a shorted capacitor of polar (Pca21) Hf0.5Zr0.5O2 (111) between Ir(111) electrodes, 10 cation planes thick, ordered alloy, fcc Ir strained to fit the film, abrupt single-domain model, polarization counted from cubic fluorite, planes counted from the interface that the polarization points away from by r2SCAN+rVV10 (remark: not checked against measurements) → layer-resolved density of states at EF for cation layer 1 0.053 per eV per cation, layer-resolved density of states at EF for cation layer 2 0.0031 per eV per cation, layer-resolved density of states at EF for cation layer 3 0.00017 per eV per cation, layer-resolved density of states at EF for cation layer 4 1e-05 per eV per cation, layer-resolved density of states at EF for cation layer 5 5.8e-07 per eV per cation, layer-resolved density of states at EF for cation layer 6 5.5e-07 per eV per cation
(111) surface of germanium with one H atop every top-layer Ge atom, etch step I2(g) → I (on its neighbour I) + I (on the site's own Ge), with the surface's Ge-I parted (the first reaction of I2 near the Ge-Ge back bond of (*Ge)GeI3; once the site has reacted with 2 HI), lateral cell area of 1.25 nm² by RPBE//r2SCAN+rVV10 (remark: r2SCAN+rVV10 missed its lab check on barriers; another bond may react more easily) → E(TS) − E(adsorbed state) 0.43 eV, TS energy relative to separated reactants 0.44 eV, reverse activation barrier, Ea,rev 0.45 eV
near-interface V_Si at Al2O3/4H-SiC(0001), in 4H-SiC at 0.8 Å from interface 1, the Si-face (0001) side contacting Al2O3, (3C, 1O)-coordinated site by HSE06 (remark: one site in one model; the defect moves or rebonds away from this site; a broken-symmetry spin state) → total spin magnetisation in charge state 0 0.00 μ_B, shortest O-C internuclear distance across the vacancy with the defect in charge state 0 1.36 Å, peak single-atom spin from Hirshfeld population analysis, on C, in the 0 charge state 0.49 μ_B
amorphous In-Ga-Zn oxide (In:Ga:Zn = 2:3:1), Zn atom (neighbours O at 1.92, 1.99, 2.05 and 2.45 Å; H at 1.72 Å; nearest metal Ga at 2.99 Å; 1.72 Å from the defect) at an O vacancy holding one H (charge 0; as H on metal; the missing O was bonded to 2 In, 1 Ga and 1 Zn; nearest metals In at 2.0 Å, Zn at 2.2 Å, Ga at 2.4 Å, In at 2.9 Å and Ga at 3.5 Å) by r2SCAN (remark: not checked against measurements; a learned potential made the glass; it may ionize in a larger cell; the isotropic part lacks core polarization; this form is never the stable one in HSE06) → zinc-67 isotropic hyperfine constant 12.3 MHz, principal ⁶⁷Zn HFCC (smallest in magnitude) 10.3 MHz, principal ⁶⁷Zn HFCC (middle in magnitude) 11.1 MHz, largest-magnitude principal value of the ⁶⁷Zn hyperfine tensor 15.5 MHz
(111)-oriented bixbyite In2O3 with a bare surface, O atom (bonded to H and C, and to In of the surface; donating an H bond to O) of intact adsorbed hexafluoroacetylacetone (enol), adsorbate coverage of 0.56 per nm² by r2SCAN ΔSCF on r2SCAN+rVV10 geometries (remark: not checked against measurements) → ΔBE of O 1s with respect to O bonded to H and C in isolated gas-phase hexafluoroacetylacetone -2.42 eV, initial-state part of the O 1s shift (relative to O bonded to H and C in gaseous Hhfac) -0.91 eV, final-state (screening) part of the O 1s shift (relative to O bonded to H and C in gaseous Hhfac) -1.51 eV
bilayer of BiTeCl (Te-Bi-Cl from the bottom) in AbC CaB stacking, registry given bottom first, anions in caps by LDA (remark: not checked against measurements) → E − E(AbC AbC) 80.07 meV per unit cell, interlayer distance between facing atomic planes 3.678 Å, electrostatic potential jump from the vacuum below to the vacuum above -1741.4 mV
Si(100)-(2×1):H surface (one H per dimer atom) after substitution of I for H at 3.4 sites/nm², recoil ejection of SiI from the surface, whole SiI group kicked along the outward surface normal, 3 Si–Si bonds to the surface, group's Si atom 2.27 Å below the topmost atom, 1.18 nm² cell, 0 K by r2SCAN molecular dynamics (remark: not checked against measurements; it's so stretched that it may come apart) → estimated final outward KE of escaped SiI following a recoil of 34.89 eV 24.77 eV
aluminium nitride, Zn–Mg complex (ZnAl–MgAl), charge +1, spin 3/2, about C1 symmetry, nucleus: Mg with 4 N at 1.98 to 2.25 Å, part of the defect, 2.25 Å from the atom with the most spin by DD-PBE0 on HSE06 geometries (remark: the ground state is unsure; the isotropic part lacks core polarization) → ²⁵Mg isotropic hyperfine coupling constant 4.50 MHz, axial component b of the ²⁵Mg hyperfine tensor (A∥ = A_iso + 2b) -0.58 MHz
F at the Σ3(111)[1-10] coherent twin boundary in fcc Ir, substituted for Ir, areal solute concentration 5.21 atoms/nm² by r2SCAN + Landauer transport (remark: this method missed its lab check on pure metals' clean boundaries; may not be converged) → added area-specific resistance vs. the undoped boundary 0.614 fΩ m², RA 0.712 fΩ m², average reflection probability R 57.5 %, ballistic Landauer conductance per unit area 0.8066 ×10¹⁵ S/m²
the reaction Rh(hfac)(CO)2* → Rh(CO)2* + hfac* on Rh(211) precovered with 10.1 H per nm², 1.78 nm² cell, hfac: hexafluoroacetylacetonate by r2SCAN+rVV10//rev-vdW-DF2 (remark: the same calculation in rev-vdW-DF2 missed its lab check on clean surfaces' barriers; the barrier may be far too high, as the path may not begin at the reactant's lowest pose; DFT didn't follow the whole path; the slab's lower magnetic state isn't used) → activation energy from the adsorbed reactant 1.17 eV, apparent activation energy relative to the gas-phase reactant -2.69 eV
a-InGaZnO4 functionalized with OH at 6.9 groups/nm², Si atom (in ClH2OSi; bonded to H, O and Cl, and to O of the surface) of the adsorbed product of the step O-SiHCl2* + H2O → O-SiHCl(OH)* + HCl (earlier: SiHCl3 binds at O-H and loses Cl as HCl), adsorbate coverage of 0.86 per nm² by PBEsol ΔSCF on r2SCAN+rVV10 geometries (remark: its lab check passed, but had no case like this; one small patch, and a learned potential made the glass; the surface is metastable, as it has a lower form; the product may have lower forms) → Si 2p3/2 binding energy (referenced to the vacuum level of the adsorbate-free surface, calibrated to one measured line) 106.65 eV
amorphous phase of In-Ga-Zn-O with 2:1:3 cation stoichiometry, O atom (neighbours Ga at 1.84 Å (which has 4 O), Ga at 1.86 Å (5 O), Zn at 1.92 Å (3 O); 2.78 Å from the defect) at interstitial H (charge -1; as H on metal; nearest metals Zn at 1.6 Å, Zn at 1.7 Å, Ga at 2.5 Å, Zn at 2.5 Å and Ga at 3.0 Å) by HSE06 ΔSCF on r2SCAN geometries (remark: not checked against measurements; a learned potential made the glass; usually not the lowest form at this charge; without the cell's charged background, about 0.2 eV higher per unit of positive charge) → O 1s binding energy relative to the average for oxygen in the defect-free film 0.22 eV